Formula; Space group; System; Functional; Remark; Formation energy [eV]
double perovskite Ba₂MoNiO₆; -; neutral Ni_{Mo} center, 40-atom cell, from the pure elements; r²SCAN; not the ground state; 8.83
ordered Si₀.₅Ge₀.₅; P1; neutral Vac_{Si} center (site 1 of 7), 28-atom cell, Ge-rich; mBEEF; doubtful: it includes the strain energy of another functional's geometry; 3.56